TiWSi₂ (space group Imm2), uniaxially strained by +1% along [001], zero transverse strain by DFT (PBE) -> computed band-gap energy 0.0 eV
Al₃GaInN₅ (space group R3m), under biaxial strain of +1% in the (0001) plane by PW91 -> computed band-gap energy 1.4 eV